Calculated properties

Calculations on a top Al atom (originally bonded to 3 O and 3 F) carrying 2 PEt3 on fluorinated α-Al2O3(0001), with 15.3 F per nm² (1.37 nm² cell) with r2SCAN+rVV10 (remark: a state may be metastable) yield an Al Bader charge of 2.52 e, a total Bader charge of the ligands of 0.25 e, an Al atom outward displacement of 1.82 Å, a smallest bond length linking the aluminum atom to the surface of 1.72 Å and a number of bonds still linking the Al atom to the surface of 3. Calculations on atomic N adsorbed on Cu(100), with half a layer of Cl in fourfold hollows (c(2×2)) (surface concentration 0.99E14 cm-2) with vdW-DF2 (remark: not checked against measurements) yield a binding energy to the surface (negative if bound) of -3.07 eV and a binding energy relative to ½ N2 (negative = more stable than ½ N2) of 2.05 eV. Calculations on the reaction N-H* + SiH3(NsBu2) → N-SiH3* + HNsBu2 (first ligand exchange; NsBu2 = di-sec-butylamido) on β-Si3N4(0001) surface with 6.0 NH2/nm² and 6.0 NH/nm² (1.50 nm² surface cell) with HSE06-D3(BJ)//r2SCAN+rVV10 (remark: r2SCAN+rVV10 missed its lab check on barriers) yield a barrier height ΔE‡ referenced to the adsorbed reactant state of 1.37 eV, a transition state energy ETS referenced to the non-interacting reactants of 0.68 eV, a reverse activation energy relative to the adsorbed products of 1.44 eV and an overall activation energy (maximum energy increase from any state to any later state, including desorption) of 1.37 eV. With DLPNO-CCSD(T)/CBS//B3LYP-D4 plus ωB97M-V/SMD solvation, we obtain for the cleavage of the Si-H bond of SiH2(CH3)-H (a cluster model of hydrogen-rich SiC or SiCO) by OH⁻ in aqueous solution (3 added explicit waters, c(etchant) = 1 mol/L, along the associative path) (remark: this method missed its lab check) a Gibbs energy ΔG of the post-reactive complex relative to the reactants at infinite separation (25 °C) of -75.6 kJ mol⁻¹. With ωB97M-V/SMD//B3LYP-D4, we obtain for Ge–Si bond oxidation in Ge(OH)F2-SiH3 (SiGe cluster model) by aqueous H2O2 (3 extra explicit H2O, [etchant] = 1 M, multistep oxidation pathway) (remark: this method missed its lab check; probably too high, as this functional overestimates saddles with a long O-O bond) an electronic energy of the fifth transition state relative to the separated reactants (Ge-O forms, O-O breaks and 3 H transfers) of -4.4 kJ/mol. With PBEsol on r2SCAN geometries, we obtain for the recoil ejection of HfCl3 from the surface of initially bare amorphous HfO2, then modified (O replaced by 2 Cl: 7.5 per nm²) (kick along the outward normal to the group HfCl3 as a whole, which has 3 Hf-Cl bonds to the surface and whose Hf lies 1.39 Å below the highest atom, 1.19 nm² cell at 0 K) (remark: not checked against measurements; a learned potential made the glass) a neutral HfCl3 removal energy at frozen geometry of 6.31 eV. Calculations on a freestanding (100)-oriented HfO2 thin film 6 cation layers thick, cut from the ferroelectric orthorhombic Pca2_1 phase (polar along c, 1×2 lateral cell, bare faces, 2 Sc for Hf with 1 O vacancy per 51 Å², dopants in the innermost layers) with r2SCAN+rVV10 (remark: not checked against measurements; the doped film is only metastable; includes a rearrangement of a face) yield an E_sol, Sc from bixbyite Sc2O3, monoclinic HfO2 given off of 0.655 eV per Sc and an unsigned change in vacuum-level step relative to the undoped film of 0.27 eV. Calculations on the breaking of the Ge-Si bond in a cluster model of SiGe, GeH2(OH)-SiH3, by HF with H3O⁺ participation in the aqueous phase (1 M pre-complexed etchant, +3 explicit H2O, associative route, alternative to the lowest route found) with ωB97M-V/C-PCM//B3LYP-D4 (remark: this method missed its lab check; ωB97M-V's barriers for Ge and SiGe are far above those from measured etch rates) yield a ΔG‡(25 °C, largest rise from reactants or any earlier minimum) of 173.5 kJ mol⁻¹. Calculations on a Si_Hf center in HfZrO4 (HZO) (Pc) (total magnetization (μB): 0 for q = 0, 1 for q = -1, metastable minimum for q = 0) with HSE06 yield a configuration-coordinate difference ΔQ between the q = 0 and q = -1 equilibrium geometries of 5.12 amu^½ Å and a max. atomic displacement, 0/-1 of 0.49 Å. Calculations on an O atom (bonded to 3 Hf at 2.01 to 2.12 Å; 2.6 Å from the defect's centre; 3.5 Å into the monoclinic HfO2(001) from the electrode's outer plane) at interstitial O (1.9 Å into the monoclinic HfO2(001) from the electrode's outer plane) in a stack of monoclinic HfO2(001) slab confined between the (001) faces of two Ti3AlC electrodes with PBEsol ΔSCF on r2SCAN geometries (remark: atoms' shifts narrowly missed their lab check; one small model of the interface; the stack's own moments are left out; the oxide's binding energies are probably too high) yield an O 1s core-electron binding energy (CEBE) from the Fermi level, with one-line calibration to experiment of 531.33 eV. With HSE06, we obtain for a Pt_In center in InSb (indium antimonide) (chemical potentials referenced to the elemental phases) (remark: an unsure finite-size correction; a hybrid suits this metal reservoir poorly; not checked against measurements) a formation energy at the VBM for charge state +1 of 1.05 eV. Calculations on one H2 molecule in amorphous Y2Si2O7 (at one cell's lowest site, centred 2.52 Å from the nearest atom of the undisturbed glass, closest contact H to O 2.38 Å) with r2SCAN on r2SCAN+rVV10 geometries (remark: not checked against measurements; a learned potential made the glass) yield a dissolution energy (referenced to the free gas, negative if favorable) of 0.03 eV. Calculations on the Ca_Al-Sc_Al associate in AlN (aluminum nitride) (spin-1/2 center with charge 0 and roughly C1 symmetry) with HSE06 yield a total net spin on aluminum atoms of -0.01 electrons, a total net spin on calcium atoms of 0.05 electrons, a total net spin on nitrogen atoms of 0.96 electrons and a total net spin on scandium atoms of 0.00 electrons. Calculations on CH3CH2OH adsorbed on Rh(111) precovered with 3.0 CH2CHCH2 per nm² (1.01 nm² cell) with r2SCAN+rVV10//rev-vdW-DF2 (remark: the same calculation in rev-vdW-DF2 missed its lab check on clean surfaces; the slab's lower magnetic state isn't used; it binds differently on the clean surface) yield a shift in adsorption energy vs. the clean surface (positive if weaker) of 0.22 eV. Calculations on the aqueous conversion of [MoOCl2(OH)3]²⁻ (distorted octahedral, doublet) to [MoO2Cl2(OH)]²⁻ (trigonal bipyramidal, doublet) (balanced with H2O(l)) with r2SCAN-D4/SMD//B3LYP-D4 with no outer waters (remark: not checked against measurements) yield a ΔG°(25 °C) of -7.5 kJ mol⁻¹. Calculations on a bilayer of MoSiGeN4 (N-Si-N-Mo-N-Ge-N from the bottom) on MoSi2N4 midway between AbBcBbA BaAcAaB and AbBcBbA CbBaBbC stacking (bottom-up stacking notation, uppercase anions, strained into a commensurate 1×1 cell) with LDA (remark: not checked against measurements) yield a ΔE vs. AbBcBbA BaAcAaB stacking of 35.51 meV per unit cell, an interlayer separation measured between the facing planes of atoms of 3.110 Å and an electrostatic potential jump from the vacuum below to the vacuum above of -568.5 mV. Calculations on a Ga atom (bonded to 4 O; to 5 O without the defect; 3.00 Å from the defect) at interstitial H (charge -1; as H on metal; nearest metals In at 1.9 Å, In at 2.0 Å, Ga at 3.0 Å, Ga at 3.2 Å and In at 3.4 Å) in amorphous In-Ga-Zn-O (In:Ga:Zn = 2:3:1) with r2SCAN (remark: such values missed their lab check; a learned potential made the glass; the structure isn't a minimum in HSE06; usually not the lowest form at this charge) yield a ⁷¹Ga quadrupole coupling constant (C_Q) of -13.4 MHz and an EFG tensor asymmetry of 0.46. Calculations on an In atom (bonded to 6 O at 2.08 to 2.42 Å) in amorphous indium zinc oxide with an atomic In:Zn ratio of 2:1 (quenched, defect-free, sample ID 5) with LAK on r2SCAN geometries (remark: such values missed their lab check, which had only other elements; a learned potential made the glass) yield a ¹¹⁵In nuclear quadrupole coupling constant (C_Q) of -154 MHz. With HSE06, we obtain for the B_Si-B_Si associate in 3C-silicon carbide (F-43m) (3C polytype, charge -1, spin 1/2, about Cs symmetry, nucleus: Si with 4 C at 1.87 to 1.90 Å, 1.87 Å from the atom with the most spin, mean of 2 alike) (remark: the isotropic part lacks core polarization) an eigenvalue of A(²⁹Si) closest to zero of 26.3 MHz, an intermediate-magnitude principal value of the ²⁹Si hyperfine tensor of 27.9 MHz and a largest-magnitude principal component of A(²⁹Si) of 30.1 MHz. With HSE06, we obtain for a Rh_Ga center in monoclinic gallium oxide (charge +1, spin 1/2, on the Ga site with 6 O at a mean 2.00 Å, about Cs symmetry, nucleus: Ga with 6 O at 1.92 to 2.13 Å, 3.12 Å from the atom with the most spin, mean of 2 alike) (remark: the isotropic part lacks core polarization) an isotropic hyperfine parameter a(⁶⁹Ga) of 12.0 MHz and a Ga-69 dipolar hyperfine constant A_dip (A∥ = A_iso + 2A_dip) of 1.10 MHz. Calculations on the reaction N2H4* → 2 NH2* on Ru(10-15) precovered with 0.6 cymene per nm² (1.69 nm² cell, cymene: p-cymene) with rev-vdW-DF2 (remark: this method missed its lab check on clean surfaces' barriers; the search may have missed a lower arrangement of the layer) yield an activation energy from the adsorbed reactant of 0.49 eV and a reverse Ea relative to isolated adsorbed products of 2.96 eV. Calculations on B-site Cd at the 30° As-core Shockley partial in BAs (boron arsenide) (F-43m) (Burgers vector 1/6⟨112⟩, line along ⟨110⟩, glide plane (111), core structure: glide set, with its core atoms paired along the line, one defect per 13.5 Å of line) with r2SCAN (remark: not checked against measurements) yield an ε(0/-1) − E_VBM in the bulk of 0.16 eV. With r2SCAN on r2SCAN+rVV10 geometries, we obtain for an F atom (bonded to Mo, and to 2 La of the surface; one of 2 alike) of intact adsorbed MoF6 on clean h-La2O3(0001) surface (areal coverage of 0.83 per square nanometer) (remark: partly dissociated, with a bond stretched by over 18%; at best metastable, as a reacted form is lower; a bond of the surface opens) a Bader atomic charge q(F) in the electronic ground state of -0.75 e and a max–min spread in initial-state F 1s chemical shifts among like atoms of 0.23 eV. With PBEsol on r2SCAN geometries, we obtain for Zn diffusion via vacancies in Nb4N3 (I4/mmm) (on the Nb sublattice, in a pair with one Nb vacancy) (remark: not checked against measurements; activation energies built on it missed their lab check) a barrier to migration parallel to the (001) plane of 3.43 eV, an upper limit on the migration energy for diffusion in all three dimensions of 4.18 eV and a maximum saddle-point energy of the dopant-moving jumps, with the lowest dopant–vacancy pair as zero of 1.21 eV.